According to r2SCAN+rVV10 with HSE06 band edges, the manganese interstitial in 2H-WS2 (remark: a lower state may be missing; less sure for a partly filled d or f shell; a charge may not be stable) has a (+/2+) thermodynamic transition level above the valence band edge of 0.98 eV, a (+/2+) thermodynamic transition level below the conduction band edge of 0.60 eV, a (0/+) thermodynamic transition level above the valence band edge of 1.17 eV and a (0/+) thermodynamic transition level below the conduction band edge of 0.41 eV.

According to hybrid DFT (HSE06), the arsenic interstitial in HfZrO4 (Cmmm, orthorhombic) (remark: a lower state may be missing; the host's gap may be too narrow; this method missed its lab check) has a (3-/-) thermodynamic transition level above the valence band edge of 3.90 eV and a (3-/-) thermodynamic transition level below the conduction band edge of 1.42 eV.